Zr3NbCo8 in R3m, #160 was studied in AM05 (remark: doubtful: it includes the strain energy of another functional's geometry), where its heat of formation equals -0.31 eV/atom.
FrCuF3 in I4/mcm was studied in PBEsol, where its heat of formation equals -2.02 eV/atom.
Within PBEsol, K2N2Cl in C2/m is found to have a heat of formation of -0.88 eV/atom.
KSr2RuO5 in Immm, #71 was studied in MACE-MPA-0 (machine-learned potential) (remark: not the ground state), where its heat of formation equals -2.07 eV/atom.
In experiments on Ag2GeS3 (Cmc21), the formation enthalpy is -198 kJ/mol (298 K, EMF). Within PBEsol, Ag2GeS3 in Imm2, #44 is found to have a heat of formation of -0.22 eV/atom.
Within OFR2, ScVB4 in P6/mmm, #191 (remark: doubtful: it includes the strain energy of another functional's geometry) is found to have a heat of formation of -0.85 eV/atom.
Within r2SCAN, Li4Ge2S3O3 in P1 is found to have a heat of formation of -1.41 eV/atom.
Within PET-OMAD-S (machine-learned potential), Al4NPAs2 in Pmm2, #25 is found to have a heat of formation of -0.54 eV/atom.
AgZnGaS3 in Cm, #8 was studied in r2SCAN+D3(BJ) (remark: doubtful: it includes the strain energy of another functional's geometry), where its heat of formation equals -0.78 eV/atom.
K2LiSb in Cmcm, #63 was studied in r2SCAN, where its heat of formation equals -0.62 eV/atom.
Ba3Sr3Ir3AlGa2 in Cm, #8 was studied in HSE06, where its heat of formation equals -0.45 eV/atom.
W4Mo3 in R3m, #160 was studied in HSE06 (remark: doubtful: it includes the strain energy of another functional's geometry), where its heat of formation equals 0.00 eV/atom.
Within HSE06, magnesium orthovanadate (Mg3V2O8) in Cmce, #64 (remark: doubtful: it includes the strain energy of another functional's geometry) is found to have a heat of formation of -2.69 eV/atom.
BaOsF6 in R-3, #148 was studied in AM05 (remark: doubtful: it includes the strain energy of another functional's geometry), where its heat of formation equals -2.59 eV/atom.
Within PBEsol, RbPdF6 in R-3m is found to have a heat of formation of -1.64 eV/atom.
Within LDA, Mn2Si3Ge in Amm2 is found to have a heat of formation of -0.27 eV/atom.
Sr2Ca2SnPb3Te8 in C2/m, #12 was studied in PBEsol, where its heat of formation equals -0.98 eV/atom.
Al10As3P5Sb2 in Pm, #6 was studied in PET-OMat-S (machine-learned potential), where its heat of formation equals -0.23 eV/atom.
Within SevenNet-l3i5+D3(BJ) (machine-learned potential), lanthanum tantalate (LaTaO4) in I41/a, #88 is found to have a heat of formation of -3.28 eV/atom.
Within PBEsol+D3(BJ), alpha-copper(I) tetrabromoaluminate (remark: doubtful: it includes the strain energy of another functional's geometry) is found to have a heat of formation of -0.99 eV/atom.
Within SevenNet-0 (machine-learned potential), CrZn7Ir in Imm2, #44 is found to have a heat of formation of -0.09 eV/atom.
Within MACE-MPA-0 (machine-learned potential), K2TaNbO6 in I4mm, #107 is found to have a heat of formation of -2.71 eV/atom.
Nb2MoAl in Ama2, #40 was studied in BEEF-vdW, where its heat of formation equals -0.21 eV/atom.
Rb2VCl4Br2 in I4/mmm, #139 was studied in PBEsol, where its heat of formation equals -1.55 eV/atom.